DFT (PBEsol) gives neutral helium in an interstitial position in α-PbO2-type titanium(IV) oxide (24-atom cell, O-rich) a formation enthalpy of 1.74 eV.
r2SCAN meta-GGA predicts that LaLuF$_6$ [P2/m, No. 10] has a unit-cell edge length a of 4.482 angstrom, a cell length b of 4.029 angstrom and a unit-cell edge length c of 6.987 angstrom.
DFT (PBEsol) gives the (100) surface of β-GaAlO3 [C2/m] (5.9 Å film) an electron affinity of 4.09 eV.
DFT (PBE) predicts that β-Ge3N4 [P63/m] has a calculated largest eigenvalue gap in the neighborhood of the Fermi level of 1.874 eV and a calculated E$_{gap}$ (HOMO-LUMO) of 1.874 eV.